Computed values

crystal; symmetry; system; method; result
AgHg₂GaSe₃S; Cm, monoclinic; -; HSE06; calculated VBM–CBM gap 0.71 eV
GaAl₂N₃; P3m1, trigonal; uniaxial strain ∥ [0001]: -3%; r2SCAN; "a-axis lattice constant 3.137 Å; unit-cell edge length c 7.417 Å; ρ_calc 4.353 g/cm^3; average nearest-neighbor distance 1.875 Å; minimum first-shell distance around Ga 1.921 Å; distance from gallium to the furthest atom in its first coordination sphere 1.930 Å"